Simulation summary

transition-state theory on rev-vdW-DF2//r2SCAN+rVV10 predicts that the reaction Si-H* + MoO2Cl2 → Si-(MoO2Cl2·H)* on H-covered Si0.5Ge0.5(100)-(2×1) in which both atoms of every dimer carry one H each (supercell area 1.22 nm², p_gas = 10 Pa) (remark: this method missed its lab check on sticking probabilities; one random arrangement of the alloy; the product can fall back, so it assumes a further step that takes 1 s; with estimated vibrations) has a log10 of the site-normalised net rate (s⁻¹) at 150 °C, parallel reactions not considered of -7.4, a log10 of the site-normalised net rate (s⁻¹) at 250 °C, parallel reactions not considered of -8.6, a log10 of the site-normalised net rate (s⁻¹) at 350 °C, parallel reactions not considered of -9.3 and a log10 of the site-normalised net rate (s⁻¹) at 450 °C, parallel reactions not considered of -9.9.

r2SCAN+rVV10 predicts that the reaction [C6H6N]* + GaMe3 → Me* + [C6H6N]GaMe2 (GaMe3 = trimethylgallium) at a full inhibitor layer of aniline (bound by aniline + OH* → C6H6N* + H2O; 4.2 per nm²), less one molecule per cell, on amorphous HfO2 with 6.7 OH per nm² (1.19 nm² cell) (remark: not checked against measurements; from a constrained structure, not a true saddle; one patch of a glass that a learned potential made; the products lie above the transition state) has a transition-state energy relative to the separated reactants of 0.49 eV.

transition-state theory on r2SCAN+rVV10 gives the reaction ZrCp(NMe2)3 → Zr(C5H5)(NMe2)2* + NMe2* (ZrCp(NMe2)3 = (cyclopentadienyl)tris(dimethylamido)zirconium) at a full inhibitor layer of aniline (bound by aniline → C6H6N* + ½ H2; 4.5 per nm²), less one molecule per cell, on clean TiN (100) facet (supercell area 1.78 nm², p_gas = 10 Pa) (remark: not checked against measurements; with estimated vibrations) an Arrhenius activation energy of the surface reaction starting from the adsorbed state at 250 °C of 1.74 eV, a log₁₀ of the Arrhenius prefactor for the surface reaction starting from the adsorbed state, in s⁻¹, at 250 °C of 8.1, a log10 of the first-order rate constant for reaction of the adsorbed species, in s⁻¹, at 250 °C of -8.7, a log10 of the rate constant of the reverse reaction in s⁻¹ at 250 °C of -3.9 and a log10 of the reaction probability per surface collision at 250 °C of -21.3.

optB88-vdW//r2SCAN+rVV10 predicts that the reaction MoO2Cl2 → MoOCl2* + O* at a full inhibitor layer of butylphosphonic acid (bound by BuPO3H2 → PC4H10O3* + ½ H2; 5.7 per nm²) on clean ruthenium (0001) surface (slab cell with a surface area of 1.57 nm²) (remark: not checked against measurements; a higher saddle may lie on the way; an inhibitor lifts off the surface, over an unknown barrier; includes a rearrangement of the surface; other bonds change too; the inhibitors move aside, over an unknown barrier; the reference layer relaxed to a lower form; the top may be a constrained point on the way into the layer) has a transition-state energy relative to the separated reactants of 0.97 eV and an E_TS(inhibited) − E_TS(uninhibited), each at its best site of 3.44 eV.

optB88-vdW//r2SCAN+rVV10 gives the reaction Ru(EtCp)2 → C14H17Ru* + H* (by C-H scission; Ru(EtCp)2 = bis(ethylcyclopentadienyl)ruthenium) at a full inhibitor layer of thiophene (bound by thiophene → C4H3S* + ½ H2; 4.7 per nm²) on bare Cu(111) (1.48 nm² cell) (remark: not checked against measurements; a higher saddle may lie on the way; an unconfirmed saddle; the inhibitors move aside, over an unknown barrier) a transition-state energy relative to the separated reactants of 2.08 eV, a ΔE‡ (from the adsorbed state) of 3.00 eV and an E_TS(inhibited) − E_TS(uninhibited), each at its best site of 1.91 eV.

rev-vdW-DF2//r2SCAN+rVV10 gives the reaction Ru(dmpd)* + H2 → RuH* + Hdmpd on methylated amorphous SiO2 (a model of SiOCH), with 2.8 Si-CH3 and 1.4 OH per nm², carrying the product of O-H* + Ru(dmpd)2 → O-Ru(dmpd)* + Hdmpd (slab cell with a surface area of 1.45 nm²) (remark: not checked against measurements; a spin crossing wasn't calculated; one patch of a glass that a learned potential made; the precursor's own reaction is doubtful; the slab may have a lower form) a ΔE‡ (from the adsorbed state) of 0.28 eV and a transition-state energy relative to the separated reactants of -0.16 eV.

r2SCAN+rVV10 gives the reaction [C2H3O2]* + WF6 → F* + [C2H3O2]WF5* at a full inhibitor layer of acetic acid (bound by AcOH → C2H3O2* + ½ H2; 7.4 per nm²), less one molecule per cell, on clean tungsten (110) surface (slab cell with a surface area of 1.48 nm²) (remark: not checked against measurements) a reaction energy to the adsorbed products, relative to the separated reactants of -0.14 eV.

r2SCAN+rVV10 predicts that the reaction Ru(chd)(CO)3 → Ru(chd)(CO)2* + CO* (Ru(chd)(CO)3 = tricarbonyl(1,3-cyclohexadiene)ruthenium) on bare cubic TaN(100), distorted (slab cell with a surface area of 1.54 nm²) (remark: a structure isn't fully relaxed; the ideal slab's distortion is peculiar to this cell; the saddle may be that of another motion) has a d_TS(Ru–C) of the bond cleaved in the reaction of 3.41 Å and a lower bound on the imaginary frequency of the transition state of 22 cm^-1.

r2SCAN+rVV10 predicts that the reaction Co(CO)2* + H2 → CoH(CO)2* + H* (with that H on an atom that held the fragment) on a-Al2O3 (7.2 OH/nm²) bearing O-Co(CO)2* formed by O-H* + CpCo(CO)2 → O-Co(CO)2* + CpH (slab cell with a surface area of 1.11 nm²) (remark: one patch of a glass that a learned potential made; the slab has a lower form) has a newly formed H-O bond length in the product of 1.00 Å and a newly formed Co-H bond length in the product of 1.54 Å.

transition-state theory on ωB97M-V//r2SCAN+rVV10 gives (1,3-cyclohexadiene)(p-cymene)ruthenium adsorbed on amorphous Ta2O5 with 4.7 OH per nm² (1.27 nm² cell, gas at 10 Pa) (remark: not checked against measurements; one patch of a glass that a learned potential made; the slab has a lower form) a lg θ_eq for molecular adsorption at 250 °C, with no reactions considered of -0.6.

transition-state theory on optB88-vdW//r2SCAN+rVV10 gives the reaction O-H* + HfCl4 → O-HfCl3* + HCl at a full inhibitor layer of (dimethylamino)trimethylsilane (bound by SiMe3(NMe2) + H* → SiC3H9* + C2H7N; 3.0 per nm²) on hydroxylated monoclinic ZrO2(-111) with 4.5 bridging OH nm⁻² (supercell area 1.33 nm², p_gas = 10 Pa) (remark: not checked against measurements; from a constrained structure, not a true saddle; the separated products may be too high; the top may be a constrained point on the way into the layer; with estimated vibrations) a log10 of the site-normalised net rate (s⁻¹) at 350 °C, parallel reactions not considered of -12.6.

transition-state theory on HSE06-D3(BJ)//r2SCAN+rVV10 gives HfCl4 adsorbed on a full inhibitor layer of octylphosphonic acid (bound by OctPO3H2 + NH2* → PC8H18O3* + NH3; 4.3 per nm²), less one molecule per cell, on amorphous Si3N4 surface with 4.3 NH2 nm⁻² and 4.3 NH nm⁻² (supercell area 1.16 nm², p_gas = 10 Pa) (remark: not checked against measurements; one patch of a glass that a learned potential made; the reference layer relaxed to a lower form; the slab has a lower form; with estimated vibrations) a lg θ_eq for molecular adsorption at 250 °C, with no reactions considered of -9.4.

rev-vdW-DF2//r2SCAN+rVV10 gives the reaction [C6H5N]H* + Hf(NMe2)4 → [C6H5N]Hf(NMe2)3* + HNMe2 (Hf(NMe2)4 = tetrakis(dimethylamido)hafnium) at a full inhibitor layer of aniline (bound by aniline → C6H6N* + ½ H2; 3.9 per nm²), less one molecule per cell, on Mo(110)-(2×1)-O (0.5 ML, threefold hollow sites) (slab cell with a surface area of 1.82 nm²) (remark: not checked against measurements; from a constrained structure, not a true saddle) a transition-state energy relative to the separated reactants of 0.97 eV and a ΔE‡ (from the adsorbed state) of 1.69 eV.

optB88-vdW//r2SCAN+rVV10 gives the reaction Ru(tmm)(CO)3 → C7H5O3Ru* + H* (by C-H scission; Ru(tmm)(CO)3 = tricarbonyl(trimethylenemethane)ruthenium) at a full inhibitor layer of acetic acid (bound by AcOH → C2H3O2* + ½ H2; 7.2 per nm²) on clean platinum (111) surface (slab cell with a surface area of 1.67 nm²) (remark: not checked against measurements; a structure isn't fully relaxed; an inhibitor lifts off the surface, over an unknown barrier; from a constrained structure, not a true saddle; includes a rearrangement of the surface; other bonds change too; the inhibitors move aside, over an unknown barrier) a transition-state energy relative to the separated reactants of 3.46 eV, a ΔE‡ (from the adsorbed state) of 3.91 eV and an E_TS(inhibited) − E_TS(uninhibited), each at its best site of 5.67 eV.

transition-state theory on rev-vdW-DF2//r2SCAN+rVV10 predicts that the reaction Mo(NtBu)2(NMe2)2 → C12H29MoN4* + H* (by C-H scission; Mo(NtBu)2(NMe2)2 = bis(tert-butylimido)bis(dimethylamido)molybdenum) on bare Co(0001) (1.47 nm² cell, gas at 10 Pa) (remark: this method missed its lab check on sticking probabilities; with estimated vibrations) has a log10 of the first-order rate constant for reaction of the adsorbed species, in s⁻¹, at 250 °C of 7.7.

transition-state theory on rev-vdW-DF2//r2SCAN+rVV10 predicts that the reaction Ru(EtCp)2 → Ru(EtCp)* + EtCp* (Ru(EtCp)2 = bis(ethylcyclopentadienyl)ruthenium) at a full inhibitor layer of butanethiol (bound by BuSH → C4H9S* + ½ H2; 7.0 per nm²) on clean rhodium (111) surface (supercell area 0.99 nm², p_gas = 10 Pa) (remark: not checked against measurements; a surface atom is drawn up, over an unknown barrier; from a constrained structure, not a true saddle; its electronic state is in doubt; r2SCAN+rVV10's magnetism here may be an artefact; the top may be a constrained point on the way into the layer; with estimated vibrations) has an Arrhenius activation energy of the surface reaction starting from the adsorbed state at 250 °C of 5.03 eV, a log10 of the first-order rate constant for reaction of the adsorbed species, in s⁻¹, at 250 °C of -35.4 and a log10 of the reaction probability per surface collision at 250 °C of -49.6.